compound & system & functional & remark & C_Q (e²qQ/h) of ¹⁷O [MHz] & EFG asymmetry parameter η \\
\hline
amorphous InGaZnO$_4$ cooled from the melt at 3 K/ps & O atom (of a hydroxyl; neighbours Ga at 1.85 Å (which has 4 O), Ga at 2.14 Å (5 O); H at 0.992 Å; 0.99 Å from the defect) at interstitial H (charge +1; as a hydroxyl; nearest metals Ga at 2.3 Å, Ga at 2.6 Å, In at 2.8 Å, In at 3.1 Å and In at 3.1 Å) & LAK on r2SCAN geometries & such values missed their lab check; a learned potential made the glass; the sign means little, as η is near 1 & 5.50 & 0.91 \\